## the reaction (CH3)2NNH2* → N(CH3)2* + NH2* on Ru(0001) precovered with 1.3 PhEt per nm², 1.59 nm² cell, PhEt: ethylbenzene
optB88-vdW//rev-vdW-DF2 results
remark: the same calculation in rev-vdW-DF2 missed its lab check on clean surfaces' barriers; any barrier to entering the layer is left out
energy of the transition state relative to the gas-phase reactant: -1.14 eV

## titanium diboride (space group No. 191), zirconium diffusion by exchange with a vacancy, Ti-site substitutional–vacancy pair, vacancy also on the Ti site
PBEsol on r2SCAN geometries results
remark: the same calculation in r2SCAN missed its lab check; may not be converged with the cell's size
activation energy of diffusion at a fixed vacancy concentration: 6.45 eV

## aqueous Cd(OH)(H₂O)₂-SeH + HBr reaction (Cd–Se cleavage, CdSe cluster model), via initial addition of the incoming ligand to the metal, 1 M etchant as a preformed complex, 3 added explicit waters
ωB97M-V/SMD//B3LYP-D4 results
remark: this method missed its lab check; the change with temperature is unreliable; the metal has fewer neighbors than in many solids, so may react far more easily than its film; the metal may hold too few waters; ωB97M-V's barriers on metals are below measured ones
Gibbs energy barrier at 80 °C (largest rise from the reactants or any minimum reached first): 48.4 kJ/mol
log10 of the Eyring rate per bond in s⁻¹ (80 °C, 1 mol/L of preassociated etchant): 5.7

## Si₀.₅Ge₀.₅(100)-2×1 capped with one Cl per dimer atom, etch step (*Si)GeCl3 + Cl(g) → *Si• + GeCl4(g) (Cl• breaking the last Ge-Si back bond, from the Ge side; once the site has reacted with 2 Cl2), bonded neighbors of one Ge in the initial state: Cl (2.17 Å), Cl (2.17 Å), Cl (2.17 Å), Si (2.52 Å), lateral cell area 1.22 nm²
RPBE//r2SCAN+rVV10 results
remark: r2SCAN+rVV10 missed its lab check on barriers; includes the strain of a crowded layer; its electronic state is in doubt; one random arrangement of the alloy; semilocal DFT tends to lower or remove radicals' barriers
reverse barrier (from the adsorbed products): 4.93 eV

## the gas-phase ligand exchange Ru(acac)2(CO)2 + SiH2I2 → Ru(acac)I(CO)2 + SiH2IOC(CH3)(CHC(CH3)(O)), acac: acetylacetonate
r2SCAN-D4//ωB97X-D3(BJ) results
remark: not checked against measurements
reaction enthalpy at 298 K: 42.0 kJ/mol

## reaction HfCp(NH)* → Hf(NH)* + (Cp)* on Hf/N-terminated HfN(100)
r2SCAN+rVV10//rev-vdW-DF2 results
remark: the same calculation in rev-vdW-DF2 missed its lab check
activation barrier from the adsorbed reactant: 1.70 eV

## MoO₂Cl₂ on GaAs(110) with OH on all top Ga sites and H on all top As sites, one per site, coverage 0.74 per nm², reacted: split into MoO3Cl (with O from the surface, unbound) and Cl (on Ga), 1 Mo-Cl bond opened
rev-vdW-DF2//r2SCAN+rVV10 results
remark: not checked against measurements; the surface is metastable, as it has a lower form; other products may be lower
reactive adsorption energy from the gas (negative if exothermic): -1.64 eV

## Mo(acetylacetonato)3 on (110)-oriented Mo with predeposited B at an areal density of 24.0 atoms/nm², 1.75 nm² cell, acac: acetylacetonate
r2SCAN+rVV10//rev-vdW-DF2 results
remark: the same calculation in rev-vdW-DF2 missed its lab check on clean surfaces; the search may have missed a lower arrangement of the layer; it binds differently on the clean surface
change in adsorption energy from the clean surface (positive if weaker): 5.38 eV

## Nb-doped ZnO (P63mc, 1.39% of Zn sites substituted, 5.9×10²⁰ cm⁻³), supercell with periodic neutral dopants, lattice constants from r2SCAN for the undoped host, m site, no spin-orbit
r2SCAN results
remark: the same calculation in HSE06 missed its lab check; another form is close in energy, and other methods may prefer it
optical effective mass along c (undoped host with as many electrons in rigid bands): 0.457 m_e
optical effective mass perpendicular to c (undoped host with as many electrons in rigid bands): 0.477 m_e

## TiRu (space group No. 221), Sn_Ru defect, chemical-potential range limited by precipitation of the pure elements or by vacancies forming spontaneously, without other compounds as competing phases
PBEsol on r2SCAN geometries results
remark: not checked against measurements
solution energy (Ru-rich, Sn from bulk Sn): 1.85 eV
solution energy (Ti-rich, Sn from bulk Sn): 0.34 eV

## the gas-phase ligand exchange PtH(MeCp)(CH3)2 + SiH4 → PtH2(MeCp)(CH3) + SiH3CH3
ωB97X-D3(BJ) results
Pt-H distance (new bond in the first product): 1.55 Å
Pt-H Mayer bond order (new bond in the first product): 0.87
Hirshfeld charge on the Pt in the first product: 0.34 e
Si-C distance (new bond in the second product): 1.87 Å
Si-C Mayer bond order (new bond in the second product): 1.10
Hirshfeld charge on the Si in the second product: 0.31 e

## α-quartz silica (space group No. 154), N_O–Zr_Si pair, ground-state configuration in each charge state
HSE06 results
remark: the pair may not be bound; not checked against measurements
relaxation volume (charge 0): 27.0 Å³

## hydroxylated m-HfO₂(1̄11) with terminal and bridging OH coverages of 2.3 and 2.3 nm⁻², C atom (bonded to O and Cr; one of 5 alike) of intact adsorbed Cr(CO)6, surface coverage 0.76 nm⁻²
PBEsol ΔSCF on r2SCAN+rVV10 geometries results
remark: its lab check passed, but had no case like this; a bond of the surface opens; less sure, as electrons probably drifted into a level that the hole pulls down
core-level C 1s binding energy (from the vacuum level of the adsorbate-free surface, calibrated to one measured line): 291.85 eV

## adsorbed Ir(CH₂CHCH₂)(CO)₃ on Ir(100)
rev-vdW-DF2 results
remark: this method missed its lab check on binding energies
harmonic free energy of adsorption at 10 Pa (200 °C): -3.56 eV
harmonic free energy of adsorption at 10 Pa (300 °C): -3.23 eV
harmonic free energy of adsorption at 10 Pa (400 °C): -2.91 eV

## diamond (carbon), Al_C–Sn_C pair, ground-state configuration in each charge state
r2SCAN results
remark: the pair may not be bound
relaxation volume (charge -1, Fermi level at the valence band top): 25.2 Å³
relaxation volume (charge -1, Fermi level at the conduction band bottom): 24.4 Å³
slope of the formation energy with tensile biaxial strain in the (001) plane (charge -1, Fermi level at the valence band top, minimum over orientations): -1338 meV/%
slope of the formation energy with tensile biaxial strain in the (001) plane (charge -1, Fermi level at the valence band top, maximum over orientations): -1120 meV/%
slope of the formation energy with tensile strain under uniaxial stress along [110] (charge -1, Fermi level at the valence band top, minimum over orientations): -729 meV/%
slope of the formation energy with tensile strain under uniaxial stress along [110] (charge -1, Fermi level at the valence band top, maximum over orientations): -464 meV/%

## platinum dialuminide (space group No. 225), rhenium diffusion by exchange with a vacancy, Al-site substitutional–vacancy pair, vacancy also on the Al site
r2SCAN results
remark: not checked against measurements; a structure wasn't relaxed in its final electronic state
solute-vacancy binding energy (positive if they attract): 0.52 eV

## In-Ga-Zn oxide (amorphous, 1:2:1 metal atomic ratio), O atom (bonded to 1 In, 1 Ga and 1 Zn; 3.33 Å from the defect) at an O vacancy (charge 0; the missing O was bonded to 1 In and 2 Ga; nearest metals Ga at 1.5 Å, Ga at 1.8 Å, In at 2.9 Å, In at 2.9 Å and Zn at 3.2 Å)
r2SCAN results
remark: such values missed their lab check; a learned potential made the glass
quadrupole coupling C_Q of ¹⁷O: 5.13 MHz
field-gradient asymmetry η: 0.63

## Al₃YN₄ (space group No. 8), Oᵢ defect, chemically ordered alloy, elemental reservoirs (Δμi = 0 for all species)
HSE06 results
remark: a lower state may be missing; not checked against measurements
formation energy with Fermi level in mid gap: -1.10 eV
most stable charge with Fermi level in mid gap: 0.00 e
formation energy with Fermi level at valence band top (charge 0): -1.10 eV
formation energy with Fermi level at valence band top (charge -2): 3.42 eV

## silicon, Ge_Si–Nᵢ pair, net spin moment: 0 μB for charge +1, 1 μB for charge 0
r2SCAN results
remark: this method missed its lab check
transition level above valence band (+1/0): 0.25 eV
transition level below conduction band (+1/0): 0.53 eV

## clean Cu(100), ordered monolayer of the thiol C7H8S (R-SH → RS* + ½ H2, R = benzyl)
BEEF-vdW on rev-vdW-DF2 geometries results
remark: this kind of calculation missed its lab check; without the metal adatoms that real thiolates bind
packing density with the lowest energy per molecule (out of 3.94, 4.51 and 5.26): 3.94 molecules/nm²

## reactant adduct in the vapor-phase ligand-exchange step SiHCl₂CH₃ + Al(CH₃)₃ → SiHCl(CH₃)₂ + Al(CH₃)₂Cl, singlet state
r2SCAN-D4//ωB97X-D3(BJ) results
remark: not checked against measurements
enthalpy at 298 K relative to the separated reactants: -26.1 kJ/mol

## pristine bixbyite Y₂O₃(111) after O-to-S substitution at 0.5 sites per nm², reaction O(surface) + 1/2 S2(g) → S(surface) + 1/2 O2(g), simulation cell with a 1.94 nm² cross-section parallel to the surface
r2SCAN+rVV10 results
remark: not checked against measurements
mean reaction energy (from zero up to this coverage): 1.32 eV

## an extra Ir atom in phosphosilicate glass with one P to eight Si, charge 0, mean over cells
r2SCAN+rVV10 on r2SCAN geometries results
remark: not checked against measurements; the glass is a bond-switching model; a lower path may be missing
barrier to migrate 10 Å from its lowest site: 2.66 eV

## Si vacancy (V_Si) near the Al₂O₃/4H-SiC(0001) interface, 0.8 Å into the 4H-SiC from interface 1, the Si face, (0001), of 4H-SiC against Al2O3, at a site bonded to 3 C + 1 O, Fermi level at the VBM of 4H-SiC, against Si
r2SCAN results
remark: one site in one model; includes a wider rearrangement of the stack; a broken-symmetry spin state; not checked against measurements
formation energy (charge -1): 8.89 eV